Computed values

Q: What does r2SCAN meta-GGA give for Sr13Y6F43 (space group R3)?
A: The magnetisation is 0.013 T.

Q: What does r2SCAN meta-GGA give for MnAu6Ga (space group C2/m, monoclinic)?
A: The magnetisation is 0.39 T and the spin polarisation at Fermi level is 1 %.

Q: What does r2SCAN+rVV10 give for Ta4WSe10 (space group Cm)?
A: The magnetisation is 0.065 T and the spin polarisation at Fermi level is 18 %.

Q: What does r2SCAN+U give for Bi4Al7CrO18 (space group P2, monoclinic)?
A: The magnetisation is 0.096 T.